Simulation summary

When ZrTiO4 (space group P2/c) is calculated with DFT-r2SCAN, the magnetic moment is 0.00 μB/atom.